Calculated properties

| formula | space group | system | method | remark | result |
|---|---|---|---|---|---|
| AlH2(EtCp) adsorbed on Al/Ir-terminated IrAl(110) | - | - | rev-vdW-DF2 | a bond is so stretched that an adsorbate may be little more than its pieces; a pose with a barely broken bond is lower; some starts fell apart, so it may be short-lived | adsorption zero-point energy difference, adsorbed minus free state 0 eV; q_ads (Bader) 0.68 e; adsorbate-induced work function change, one adsorbate per 1.02 nm² -0.79 eV; largest harmonic frequency of the adsorbed species 3102 cm⁻¹ |
| Ge–H bond-breaking reaction of SiGe with HF in aqueous media (cluster model: GeH(SiH3)F–H) | - | associative pathway, 3 additional explicit waters, etchant concentration 1 mol/L | ωB97M-V/SMD//B3LYP-D4 | this method missed its lab check; in ωB97M-V/SMD it lies below a neighboring minimum, so is no barrier from that side | Gibbs energy change at 25 °C on going from the separated reactants to transition state 1 (Ge-F formation accompanied by 2 H transfers) 38.2 kJ/mol |
| gas-phase dissociative ionization e⁻ + GeMe2(CF3) → GeMe2⁺ + CF3 + 2 e⁻ | - | - | r²SCAN-D4//ωB97X-D3(BJ) | not checked against measurements | thermochemical threshold at 0 K 9.86 eV |
| aqueous-phase ligand exchange equilibrium [Bi(NH3)5(H2O)3]³⁺ + NH3 ⇄ [Bi(NH3)6(H2O)2]³⁺ + H2O | - | - | r²SCAN-D4/SMD//B3LYP-D4 with 12 explicit outer waters | the same calculation in ωB97M-V/SMD missed its lab check; the method's mean absolute error on like measurements is 1.9 log units | common logarithm of the equilibrium binding constant at 25 °C 0.8 |
| gas-phase dissociative electron attachment e⁻ + SH(NEtMe) → SH + NEtMe⁻ | - | - | r²SCAN-D4//ωB97X-D3(BJ) | not checked against measurements | thermochemical threshold at 0 K 1.74 eV |
| amorphous Al2O3 surface bearing 7.2 OH groups per nm² | - | reaction [C2F3O2]* + Mo(CO)6 → [C2F3O2]Mo(CO)5* + CO at a full inhibitor layer of CF3COOH (bound by CF3COOH + OH* → C2O2F3* + H2O; 3.6 per nm²), supercell area of 1.11 nm² | r²SCAN+rVV10 | not checked against measurements; one patch of a glass that a learned potential made; the slab has a lower form | reaction energy with the products still adsorbed, referenced to the separated reactants 0.50 eV |
| the gas-phase dissociative electron attachment e⁻ + LuCl → Lu + Cl⁻ | - | - | ωB97M-V//ωB97X-D3(BJ) | not checked against measurements; includes a large, rough spin-orbit shift; an atom's spin-orbit lowering may be too small | thermochemical threshold at 0 K 2.06 eV |
| fluorosilicate glass (SiOF) with 7% F (modelled as Si36F8O68) | - | reaction Si-F + H2 → Si-H + HF of one molecule with one Si-F bond, at one 1.58 Å bond picked for a low product, with the attacked Si bonded to 1 F and 3 O, and the leaving F to 1 Si | PBE0-D3(BJ) on r²SCAN+rVV10 geometries | the same calculation in r2SCAN+rVV10 missed its lab check on reaction energies; the glass is a bond-switching model | ΔE_rxn (vs. free molecule + empty glass, by-product removed to the gas phase, negative = favourable) 1.18 eV |
| β-gallia | C2/m | Ca incorporated on the Ga sublattice, most favourable atomic arrangement for each defect charge | HSE | not checked against measurements | algebraically smallest eigenvalue of P_ij, the elastic dipole tensor, in the -1 charge state with E_F at the valence-band edge (positive if the crystal expands) 12.8 eV; middle of the three eigenvalues of the elastic dipole P, charge state q = -1, Fermi level pinned at the VBM, P > 0 for expansion 14.1 eV; most positive principal value of the elastic dipole tensor for charge state -1, Fermi level pinned at the VBM (positive for an expansive defect) 16.6 eV |
| bare TiN(100) compared with a-Si3N4 terminated by 4.3 NH2 and 4.3 NH groups per nm² | - | initial uptake of bis(ethylcyclopentadienyl)ruthenium after the inhibitor aniline (100 Pa; a full layer wherever it stays), precursor supplied at 10 Pa | transition-state theory on rev-vdW-DF2//r²SCAN+rVV10 (no better than guessing on published processes) | this method missed its lab check on sticking probabilities; first steps on ideal surfaces, not a film's selectivity; one patch of a glass that a learned potential made; the slab has a lower form; this approach missed its lab check on selectivity; uptake on Si3N4 is rough; uptake on TiN(100) may be too low | log₁₀ of the uptake-rate ratio of TiN(100) to Si3N4 at 150 °C -10.5; log₁₀ of the uptake-rate ratio of TiN(100) to Si3N4 at 250 °C -8.4; log₁₀ of the uptake-rate ratio of TiN(100) to Si3N4 at 350 °C -7.0 |
| F-terminated Si(100)-(2×1) (one F per dimer atom) | - | N atom (in N2, which has no bond to the surface; bonded to N; one of 2 alike) of reacted N2O (split into N2 (with no bond to the surface) and O (on Si)), surface coverage 0.85 nm⁻² | PBEsol ΔSCF on r²SCAN+rVV10 geometries | other products may be lower; less sure, as electrons probably drifted into a level that the hole pulls down | nitrogen 1s ionisation energy referred to the adsorbate-free surface's vacuum level after calibration against a single measured line 408.20 eV |
| parallel bilayer of SnS2 on ZrS2 with its upper layer shifted 5/12 of the cell's long diagonal from AbC CaB stacking | - | sites lettered from the bottom, anions in capitals, strained to a common lattice, AbC AbC is at 1/3 | r²SCAN+rVV10 | not checked against measurements | interlayer sliding energy measured from the AbC AbC registry 10.16 meV per unit cell; van der Waals gap (distance between facing atomic planes) 3.085 angstrom; change in electrostatic potential from the bottom vacuum to the top vacuum 5.2 mV |
| Si4O5N2-on-silicon system with (001) substrate orientation | - | N atom (bonded to 3 Si at 1.70 to 1.73 Å; 6.1 Å from the defect's centre; 1.9 Å into the amorphous Si4O5N2 from the interface) at a Si vacancy (charge -1; spin moment 1 μB; 1.8 Å into the Si from the interface) in a stack | PBEsol ΔSCF on HSE06 geometries | atoms' shifts narrowly missed their lab check; one small model of the interface | N 1s binding-energy shift excluding final-state screening, vs. the same atom with no defect -0.09 eV; contribution of final-state screening to the nitrogen 1s XPS shift compared with the same atom without the defect -0.06 eV |
| gaseous Pt(CO)4 | - | name: tetracarbonylplatinum | ωB97X-D3(BJ) | - | Pt partial atomic charge (Hirshfeld) 0.18 e; Hirshfeld partial charge on each coordinated CO -0.04 e |
| Zn–Rh pair (neutral atoms, isolated) | - | pair energy minus the sum of the isolated-atom energies, lowest state found | scalar-relativistic LDA | not checked against measurements | interaction energy ΔE_int at 1.3 Å 32.40 eV; interaction energy ΔE_int at 1.4 Å 19.53 eV; interaction energy ΔE_int at 1.5 Å 11.35 eV; interaction energy ΔE_int at 1.6 Å 6.150 eV; interaction energy ΔE_int at 1.8 Å 0.765 eV; interaction energy ΔE_int at 2 Å -1.400 eV |
| P-for-Se substitution in a freestanding 2H-phase MoSe2 monolayer | - | - | rev-vdW-DF2 | such values missed their lab check | trap level E_t − E_v (+/0) -0.40 eV; trap depth E_c − E_t (+/0) 1.90 eV; charge-state transition energy E(+1/0) on the absolute vacuum scale -5.94 eV; trap level E_t − E_v (0/-) 0.47 eV; trap depth E_c − E_t (0/-) 1.02 eV; charge-state transition energy E(0/-1) on the absolute vacuum scale -5.06 eV |